According to optB88-vdW//r2SCAN+rVV10, the reaction O-H* + HfCp(NMe2)3 → O-Hf(C5H5)(NMe2)2* + HNMe2 (HfCp(NMe2)3 = (cyclopentadienyl)tris(dimethylamido)hafnium) at a full inhibitor layer of octylphosphonic acid (bound by OctPO3H2 + OH* → PC8H17O3* + H* + H2O; 5.0 per nm²) on a-HfO2 slab with 6.7 surface OH per nm² (1.19 nm² cell) (remark: not checked against measurements; a structure isn't fully relaxed; from a constrained structure, not a true saddle; one patch of a glass that a learned potential made; the reference layer relaxed to a lower form) has an ETS − E(separated reactants) of 17.76 eV, an energy barrier with respect to the adsorbed state of 18.63 eV and a shift of the transition-state energy by the inhibitor, inhibited less uninhibited surface, each at its best site of 19.49 eV.